## wet-etch step in which HF in water breaks the Si-Cl bond of SiH3-Cl, 3 further explicit waters, etchant at 1 mol/L, associative path
ωB97M-V/SMD//B3LYP-D4 results
remark: this method missed its lab check; the change with temperature is unreliable; rough, as its top isn't a saddle
largest free energy barrier at 80 °C measured from the reactants or any preceding minimum: 42.7 kJ/mol
lg(k/s⁻¹) per bond from Eyring theory at 80 °C and c(etchant) = 1 mol/L: 6.6

## H3O⁺-promoted hydrolysis of the Si–N bond of the Si3N4 model cluster Si(OH)3-NH2 in water, 1 further explicit water, etchant at 1 mol/L, associative path
ωB97M-V/SMD//B3LYP-D4 results
remark: this method missed its lab check; the change with temperature is unreliable; with so few waters the separated reactants lie too high, so the etchant seems too reactive; ωB97M-V's Si-N barriers are far below those from measured etch rates
largest free energy barrier at 80 °C measured from the reactants or any preceding minimum: 35.1 kJ/mol
lg(k/s⁻¹) per bond from Eyring theory at 80 °C and c(etchant) = 1 mol/L: 7.7
largest free energy barrier at 160 °C measured from the reactants or any preceding minimum: 33.8 kJ/mol
lg(k/s⁻¹) per bond from Eyring theory at 160 °C and c(etchant) = 1 mol/L: 8.9

## Si–O bond scission in aqueous SiF3-OSi(OH)3, a molecular model of SiO2, by H2O with the aid of H3PO4, 3 further explicit waters, etchant at 1 mol/L, associative path
ωB97M-V/SMD//B3LYP-D4 results
remark: this method missed its lab check; the change with temperature is unreliable
largest free energy barrier at 80 °C measured from the reactants or any preceding minimum: 52.5 kJ/mol
lg(k/s⁻¹) per bond from Eyring theory at 80 °C and c(etchant) = 1 mol/L: 5.1
largest free energy barrier at 160 °C measured from the reactants or any preceding minimum: 70.9 kJ/mol
lg(k/s⁻¹) per bond from Eyring theory at 160 °C and c(etchant) = 1 mol/L: 4.4

## wet-etch step in which aqueous H3O⁺ breaks the Si-Cl bond of SiH2(SiH3)-Cl (a model cluster for silicon previously etched with a halogen) by acid hydrolysis, 3 further explicit waters, etchant at 1 mol/L, associative path
ωB97M-V/SMD//B3LYP-D4 results
remark: this method missed its lab check; the change with temperature is unreliable; probably too high, as the hydronium must stay beside the bond
largest free energy barrier at 80 °C measured from the reactants or any preceding minimum: 77.6 kJ/mol
lg(k/s⁻¹) per bond from Eyring theory at 80 °C and c(etchant) = 1 mol/L: 1.4
largest free energy barrier at 160 °C measured from the reactants or any preceding minimum: 93.7 kJ/mol
lg(k/s⁻¹) per bond from Eyring theory at 160 °C and c(etchant) = 1 mol/L: 1.7

## Ge–Sn bond oxidation in GeH3-SnH3 (GeSn cluster model) by aqueous H2O2, 3 further explicit waters, etchant at 1 mol/L, one-step oxidation
ωB97M-V/SMD//B3LYP-D4 results
remark: this method missed its lab check; the change with temperature is unreliable
largest free energy barrier at 80 °C measured from the reactants or any preceding minimum: 167.4 kJ/mol
lg(k/s⁻¹) per bond from Eyring theory at 80 °C and c(etchant) = 1 mol/L: -11.9

## the aqueous cleavage of the Ga-O bond of Ga(OH)2(H2O)-OSi(OH)3 (a cluster model of a silicate of Ga) by OH⁻, 3 further explicit waters, etchant at 1 mol/L, hydrolysis
ωB97M-V/SMD//B3LYP-D4 results
remark: this method missed its lab check; the change with temperature is unreliable; the metal has fewer neighbors than in many solids, so may react far more easily than its film; the metal may hold too few waters; ωB97M-V's barriers on metals are below measured ones; forms with a further bridge, which can be much lower, were left out
largest free energy barrier at 80 °C measured from the reactants or any preceding minimum: 68.0 kJ/mol
lg(k/s⁻¹) per bond from Eyring theory at 80 °C and c(etchant) = 1 mol/L: 2.8

## aqueous cleavage of the In-O bond of In(OH)2(H2O)-OIn(OH)2(H2O) (a cluster model of In2O3) by oxalic acid, 3 further explicit waters, etchant at 1 mol/L, a path on which the metal first binds the new group
ωB97M-V/SMD//B3LYP-D4 results
remark: this method missed its lab check; the change with temperature is unreliable; rough, as its top isn't a saddle; the metal has fewer neighbors than in many solids, so may react far more easily than its film; the metal may hold too few waters; ωB97M-V's barriers on metals are below measured ones; forms with a further bridge, which can be much lower, were left out
largest free energy barrier at 80 °C measured from the reactants or any preceding minimum: 55.2 kJ/mol
lg(k/s⁻¹) per bond from Eyring theory at 80 °C and c(etchant) = 1 mol/L: 4.7

## cleavage of the Si–N bond by aqueous F⁻ in the Si(CH3)(OH)2-NHSiH3 cluster model of SiCN, 3 further explicit waters, etchant at 1 mol/L, associative path
ωB97M-V/SMD//B3LYP-D4 results
remark: this method missed its lab check; the change with temperature is unreliable; ωB97M-V's Si-N barriers are far below those from measured etch rates
largest free energy barrier at 80 °C measured from the reactants or any preceding minimum: 90.8 kJ/mol
lg(k/s⁻¹) per bond from Eyring theory at 80 °C and c(etchant) = 1 mol/L: -0.6

## aqueous Ge(OH)2F-OGe(OH)3 + HF + H3O⁺ reaction (Ge–O cleavage, GeO2 cluster model), 3 further explicit waters, etchant at 1 mol/L, its parts already together, associative path
ωB97M-V/SMD//B3LYP-D4 results
remark: this method missed its lab check; the change with temperature is unreliable
largest free energy barrier at 80 °C measured from the reactants or any preceding minimum: 38.1 kJ/mol
per-bond log10 TST rate (rate in s⁻¹) for 1 M preassociated etchant at T = 80 °C: 7.2

## Si–O bond scission in aqueous Si(OSiH3)2(OH)-OSiH3, a molecular model of SiO2, by H2O with the aid of H2SO4, 3 further explicit waters, etchant at 1 mol/L, its parts already together, associative path
ωB97M-V/SMD//B3LYP-D4 results
remark: this method missed its lab check; the change with temperature is unreliable
largest free energy barrier at 80 °C measured from the reactants or any preceding minimum: 85.5 kJ/mol
per-bond log10 TST rate (rate in s⁻¹) for 1 M preassociated etchant at T = 80 °C: 0.2
largest free energy barrier at 160 °C measured from the reactants or any preceding minimum: 102.8 kJ/mol
per-bond log10 TST rate (rate in s⁻¹) for 1 M preassociated etchant at T = 160 °C: 0.6

## the aqueous cleavage of the Si-Si bond of SiH-Si at a corner of a ten-atom cage cut from silicon and capped with H, as on a (111) face (a cluster model of silicon) by HF, 3 further explicit waters, etchant at 1 mol/L, associative path
ωB97M-V/SMD//B3LYP-D4 results
remark: this method missed its lab check; the change with temperature is unreliable
largest free energy barrier at 80 °C measured from the reactants or any preceding minimum: 133.5 kJ/mol
lg(k/s⁻¹) per bond from Eyring theory at 80 °C and c(etchant) = 1 mol/L: -6.9

## the aqueous cleavage of the Si-O bond of SiH(OSiH3)2-OSiH3 (a cluster model of hydrogen silsesquioxane) by water (helped by H3PO4), 3 further explicit waters, etchant at 1 mol/L, associative path
ωB97M-V/SMD//B3LYP-D4 results
remark: this method missed its lab check; the change with temperature is unreliable
largest free energy barrier at 80 °C measured from the reactants or any preceding minimum: 93.2 kJ/mol
lg(k/s⁻¹) per bond from Eyring theory at 80 °C and c(etchant) = 1 mol/L: -0.9
largest free energy barrier at 160 °C measured from the reactants or any preceding minimum: 110.7 kJ/mol
lg(k/s⁻¹) per bond from Eyring theory at 160 °C and c(etchant) = 1 mol/L: -0.4

## aqueous cleavage of the Si-N bond of Si(OPO(OH)2)(OH)2-NHSiH3 (a cluster model of nitride in phosphoric acid) by acid hydrolysis with H3O⁺, 3 further explicit waters, etchant at 1 mol/L, associative path
ωB97M-V/SMD//B3LYP-D4 results
remark: this method missed its lab check; the change with temperature is unreliable; ωB97M-V's Si-N barriers are far below those from measured etch rates
largest free energy barrier at 80 °C measured from the reactants or any preceding minimum: 35.0 kJ/mol
lg(k/s⁻¹) per bond from Eyring theory at 80 °C and c(etchant) = 1 mol/L: 7.7
largest free energy barrier at 160 °C measured from the reactants or any preceding minimum: 52.6 kJ/mol
lg(k/s⁻¹) per bond from Eyring theory at 160 °C and c(etchant) = 1 mol/L: 6.6

## Si–O bond scission in aqueous Si(OSiH3)(OH)2-OSiH3, a molecular model of SiO2, by H2O with the aid of NH3, 3 further explicit waters, etchant at 1 mol/L, associative path
ωB97M-V/SMD//B3LYP-D4 results
remark: this method missed its lab check; the change with temperature is unreliable
largest free energy barrier at 80 °C measured from the reactants or any preceding minimum: 80.4 kJ/mol
lg(k/s⁻¹) per bond from Eyring theory at 80 °C and c(etchant) = 1 mol/L: 1.0

## Ge–Si bond oxidation in GeH2(SiH3)-SiH3 (SiGe cluster model) by aqueous Cl2, 3 further explicit waters, etchant at 1 mol/L, one-step oxidation
ωB97M-V/SMD//B3LYP-D4 results
remark: this method missed its lab check; the change with temperature is unreliable; ωB97M-V's barriers for Ge and SiGe are far above those from measured etch rates
largest free energy barrier at 80 °C measured from the reactants or any preceding minimum: 113.4 kJ/mol
lg(k/s⁻¹) per bond from Eyring theory at 80 °C and c(etchant) = 1 mol/L: -3.9

## the aqueous cleavage of the Zr-O bond of Zr(OH)3-OSi(OH)3 (a cluster model of a silicate of Zr) by F⁻, 3 further explicit waters, etchant at 1 mol/L, a path on which the metal first binds the new group
ωB97M-V/SMD//B3LYP-D4 results
remark: this method missed its lab check; the change with temperature is unreliable; the metal has fewer neighbors than in many solids, so may react far more easily than its film; the metal may hold too few waters; ωB97M-V's barriers on metals are below measured ones; forms with a further bridge, which can be much lower, were left out
largest free energy barrier at 80 °C measured from the reactants or any preceding minimum: 51.5 kJ/mol
lg(k/s⁻¹) per bond from Eyring theory at 80 °C and c(etchant) = 1 mol/L: 5.3

## cleavage by aqueous H3PO4 of the Sn–N bond in a Sn(OH)3-NHSn(OH)3 cluster modeling the oxidized surface of tin nitride, 3 further explicit waters, etchant at 1 mol/L, a path on which the metal first binds the new group
ωB97M-V/SMD//B3LYP-D4 results
remark: this method missed its lab check; the change with temperature is unreliable; rough, as its top isn't a saddle; the metal has fewer neighbors than in many solids, so may react far more easily than its film; the metal may hold too few waters; ωB97M-V's barriers on metals are below measured ones; forms with a further bridge, which can be much lower, were left out
largest free energy barrier at 80 °C measured from the reactants or any preceding minimum: 61.0 kJ/mol
lg(k/s⁻¹) per bond from Eyring theory at 80 °C and c(etchant) = 1 mol/L: 3.9
largest free energy barrier at 160 °C measured from the reactants or any preceding minimum: 60.6 kJ/mol
lg(k/s⁻¹) per bond from Eyring theory at 160 °C and c(etchant) = 1 mol/L: 5.6

## the aqueous cleavage of the B-O bond of B(OH)2-OPO(OH)2 (a cluster model of borophosphosilicate glass) by water, 3 further explicit waters, in pure water, associative path
ωB97M-V/SMD//B3LYP-D4 results
remark: this method missed its lab check; the change with temperature is unreliable
largest free energy barrier at 80 °C measured from the reactants or any preceding minimum: 21.4 kJ/mol
log10 of the pseudo-first-order Eyring rate constant per bond in s⁻¹ at 80 °C in pure water: 9.7
largest free energy barrier at 160 °C measured from the reactants or any preceding minimum: 33.5 kJ/mol
log10 of the pseudo-first-order Eyring rate constant per bond in s⁻¹ at 160 °C in pure water: 8.9

## aqueous oxidation of the Si-Si bond of SiH-Si under the dimer of a nine-atom cage cut from Si(100) and capped with H (a cluster model of silicon) by peracetic acid, 3 further explicit waters, etchant at 1 mol/L, one-step oxidation
ωB97M-V/SMD//B3LYP-D4 results
remark: this method missed its lab check; the change with temperature is unreliable
largest free energy barrier at 80 °C measured from the reactants or any preceding minimum: 124.0 kJ/mol
lg(k/s⁻¹) per bond from Eyring theory at 80 °C and c(etchant) = 1 mol/L: -5.5

## aqueous oxidation of the Si-Si bond of SiH3-SiH3 (a cluster model of silicon) by H2SO5, 3 further explicit waters, etchant at 1 mol/L, its parts already together, one-step oxidation
ωB97M-V/SMD//B3LYP-D4 results
remark: this method missed its lab check; the change with temperature is unreliable
largest free energy barrier at 80 °C measured from the reactants or any preceding minimum: 144.6 kJ/mol
per-bond log10 TST rate (rate in s⁻¹) for 1 M preassociated etchant at T = 80 °C: -8.5
largest free energy barrier at 130 °C measured from the reactants or any preceding minimum: 152.2 kJ/mol
per-bond log10 TST rate (rate in s⁻¹) for 1 M preassociated etchant at T = 130 °C: -6.8

## the aqueous cleavage of the Si-Si bond of SiH3-SiH3 (a cluster model of silicon) by HF with acetic acid, 3 further explicit waters, etchant at 1 mol/L, its parts already together, direct path with no adduct
ωB97M-V/SMD//B3LYP-D4 results
remark: this method missed its lab check; the change with temperature is unreliable
largest free energy barrier at 80 °C measured from the reactants or any preceding minimum: 110.8 kJ/mol
per-bond log10 TST rate (rate in s⁻¹) for 1 M preassociated etchant at T = 80 °C: -3.5

## the aqueous cleavage of the Si-Ge bond of Si(GeH3)(OH)2-GeH3 (a cluster model of SiGe) by NH3, 3 further explicit waters, etchant at 1 mol/L, associative path
ωB97M-V/SMD//B3LYP-D4 results
remark: this method missed its lab check; the change with temperature is unreliable; ωB97M-V's barriers for Ge and SiGe are far above those from measured etch rates
largest free energy barrier at 80 °C measured from the reactants or any preceding minimum: 86.2 kJ/mol
lg(k/s⁻¹) per bond from Eyring theory at 80 °C and c(etchant) = 1 mol/L: 0.1

## water-induced splitting of the Si–N linkage of Si(OH)3-NH2 (a molecular model of silicon nitride) in aqueous media, no further explicit waters, etchant at 1 mol/L, associative path
ωB97M-V/SMD//B3LYP-D4 results
remark: this method missed its lab check; the change with temperature is unreliable; ωB97M-V's Si-N barriers are far below those from measured etch rates
largest free energy barrier at 80 °C measured from the reactants or any preceding minimum: 95.5 kJ/mol
log10 of the pseudo-first-order Eyring rate constant per bond in s⁻¹ at 80 °C in pure water: -1.3
largest free energy barrier at 160 °C measured from the reactants or any preceding minimum: 103.4 kJ/mol
log10 of the pseudo-first-order Eyring rate constant per bond in s⁻¹ at 160 °C in pure water: 0.5

## the aqueous oxidation of the Si-H bond of Si(SiH3)(PH2)(OH)-H (a cluster model of silicon with phosphorus) by HO2⁻, 3 further explicit waters, etchant at 1 mol/L, multistep oxidation
ωB97M-V/SMD//B3LYP-D4 results
remark: this method missed its lab check; the change with temperature is unreliable; probably too high, as this functional overestimates saddles with a long O-O bond
largest free energy barrier at 80 °C measured from the reactants or any preceding minimum: 61.2 kJ/mol
lg(k/s⁻¹) per bond from Eyring theory at 80 °C and c(etchant) = 1 mol/L: 3.8